Calculated properties

| crystal | symmetry | method | remark | result |
|---|---|---|---|---|
| CuHg2BS4 | I-4 | HLE16 | - | hole mass (harmonic mean over directions) 0.467 m_e |
| SrCd2C3N6 | C2/m | TASK | - | hole mass (harmonic mean over directions) 1.276 m_e |
| Lu4O4H3F | Pm | DFT-r2SCAN | - | hole mass (harmonic mean over directions) 0.866 m_e; highest zone-centre vibration of the computed cell 1136 cm⁻¹; energy of mixing from LuOH and LuOF in the R-3m structure 8.367 meV/atom |
| RbK2TlI4 | P2/m | DFT-HSE06 | doubtful | hole mass (harmonic mean over directions) 2.029 m_e |
| RbLiHgTe2 | I-4m2 | DFT-r2SCAN | - | hole mass (harmonic mean over directions) 0.292 m_e |
| Na2CdSnO4 | I-4 | DFT-PBEsol | - | hole mass (harmonic mean over directions) 1.493 m_e |
| SrZnOTe | Cmc21 | DFT-PBEsol | - | hole mass (harmonic mean over directions) 0.331 m_e; shear modulus (Hill average) 22.76 GPa; Young's modulus (Hill average) 59.57 GPa; Poisson's ratio (Hill average) 0.309; longitudinal speed of sound in a polycrystal 3.927 km/s; transverse speed of sound in a polycrystal 2.065 km/s |
| LaAgTe2 | P212121 | HISS | - | hole mass (harmonic mean over directions) 0.493 m_e |
| Ge2SSe3 | C2 | DFT-r2SCAN | doubtful | hole mass (harmonic mean over directions) 0.545 m_e |
| CaGeI4 | C2/m | r2SCAN+rVV10 | doubtful | hole mass (harmonic mean over directions) 0.964 m_e |
| KRbSiF2Cl4 | Cm | DFT-r2SCAN | doubtful | hole mass (harmonic mean over directions) 1.571 m_e |
| LiInO2 | P3m1 | mTASK | doubtful | hole mass (harmonic mean over directions) 1.298 m_e |
| Sr2InBiO6 | C2/m | DFT-HSE06 | doubtful | hole mass (harmonic mean over directions) 0.716 m_e |
| As4O2SeS3 | P1 | r2SCAN+D3(BJ) | - | hole mass (harmonic mean over directions) 0.629 m_e; highest zone-centre vibration of the computed cell 740.2 cm⁻¹ |
| ZnHgS2 | P3m1 | DFT-PBEsol | doubtful: the gap is so narrow that the bands may be inverted | hole mass (harmonic mean over directions) 0.164 m_e |
| Ag2SbOF5 | Imm2 | SG4 | doubtful | hole mass (harmonic mean over directions) 8.299 m_e |
| Cd3PbSn2Se4Te2 | C2 | HSE12s | doubtful | hole mass (harmonic mean over directions) 0.188 m_e |
| GaAsSiTe | P3m1 | HLE16 | - | hole mass (harmonic mean over directions) 0.424 m_e |
| Pb3S2Se | I4/mmm | WC | - | hole mass (harmonic mean over directions) 0.124 m_e |
| NaAg2InCl6 | R3 | DFT-PBEsol | doubtful | hole mass (harmonic mean over directions) 2.096 m_e |
| CsK2Cu3As2 | R-3m | DFT-PBEsol | - | hole mass (harmonic mean over directions) 0.605 m_e; shear modulus (Hill average) 14.88 GPa; Young's modulus (Hill average) 37.61 GPa; elastic constant C11 44.44 GPa; elastic constant C12 14.12 GPa; elastic constant C13 19.74 GPa |
| Li3BiS4 | I-42m | r2SCAN+SOC | - | hole mass (harmonic mean over directions) 0.667 m_e |
| Au2CdGeSe2S2 | P1 | HLE17 | - | hole mass (harmonic mean over directions) 0.831 m_e |
| Sc2TaNbO8 | P2 | DFT-r2SCAN | doubtful | hole mass (harmonic mean over directions) 2.566 m_e |
| BiPTe2S | P2/m | MS1 | doubtful: the gap is so narrow that the bands may be inverted | hole mass (harmonic mean over directions) 0.259 m_e |
| Cd5SSe4 | R3m | DFT-PBEsol | - | hole mass (harmonic mean over directions) 0.160 m_e |
| TlPS2TeSe | P1 | DFT-r2SCAN | - | hole mass (harmonic mean over directions) 0.601 m_e |
| SrSnO2 | Pmmn | WC | doubtful | hole mass (harmonic mean over directions) 1.815 m_e |
| SnZnS2 | P63mc | DFT-r2SCAN | - | hole mass (harmonic mean over directions) 0.512 m_e |
| Cs4Cd2SeS3 | Cm | DFT-PBEsol | doubtful | hole mass (harmonic mean over directions) 1.665 m_e |
| ZnSbInS4 | Imma | DFT-r2SCAN | doubtful | hole mass (harmonic mean over directions) 0.765 m_e |
| GaBAsSb | I212121 | DFT-r2SCAN | - | hole mass (harmonic mean over directions) 0.154 m_e; highest zone-centre vibration of the computed cell 573.0 cm⁻¹ |